{"formula": "tetragonal Sr₂MnO₄", "sg": "I4/mmm, #139", "case": "point defect V_O (q = 0), site 4c at 0 0.5 0, O-rich", "xc": "r²SCAN+U", "change of net moment [μB]": 0.0}
{"formula": "monoclinic MgMo₂O₇", "sg": "P2₁/c, #14", "case": "point defect V_Mo (q = 0), site 4e at 0.29 0.13 0.13, Mo-rich", "xc": "DFT (r2SCAN)", "change of net moment [μB]": 0.0}